Task: estimate the r2SCAN ΔSCF result for a Cl–Nb defect pair (ClS–NbW) in tungstenite (WS₂) (P6₃/mmc, hexagonal) (2H polytype, at the measured lattice, charge 0, atom: Nb with 5 S at 2.43 to 2.44 Å and 1 Cl at 2.50 Å, part of the defect) (remark: such values missed their lab check, which had only other elements).
Answer: Nb 3d binding energy minus that of niobium substituting for tungsten in charge state -1 0.70 eV, initial-state contribution to the Nb 3d core-level shift relative to substitutional Nb on the W site in charge state -1 0.73 eV and final-state relaxation contribution to the Nb 3d BE shift (reference: Nb on the W sublattice at charge -1) -0.03 eV

Q: What does r2SCAN ΔSCF on HSE06+D3(BJ) geometries give for an O atom (bonded to 3 Hf at 1.98 to 2.24 Å; 2.0 Å from the defect's centre; 1.4 Å into the amorphous HfO2 from the interface) at an O vacancy (charge +2; 1.5 Å into the amorphous HfO2 from the interface) in a stack of amorphous HfO2 on monolayer WSe2 (remark: atoms' shifts narrowly missed their lab check; one small model of the interface; includes a wider rearrangement of the stack)?
A: The O 1s XPS peak shift toward higher binding energy from the average position inside the amorphous HfO₂ before the defect is introduced is 0.34 eV.

Task: estimate the r2SCAN on HSE06 geometries result for an Al–Mg defect pair (AlGa–MgGa) in beta-Ga₂O₃ (charge +1, spin 1, on the Ga site with 6 O at a mean 2.00 Å and the Ga site with 6 O at a mean 2.00 Å, about C1 symmetry, nucleus: Al with 6 O at 1.88 to 2.00 Å, part of the defect, 4.9 Å from the atom with the most spin) (remark: the isotropic part lacks core polarization).
Answer: isotropic component of the aluminum-27 hyperfine interaction -7.87 MHz and b(²⁷Al) = (A∥ − A_iso)/2 0.42 MHz

Task: estimate the rev-vdW-DF2//r2SCAN+rVV10 result for the reaction O2 → O* + O* (dissociative adsorption) on bare Ir(111) (1.02 nm² cell) (remark: r2SCAN+rVV10 missed its lab check on barriers; its electronic state is in doubt).
Answer: activation energy of the reverse reaction 1.20 eV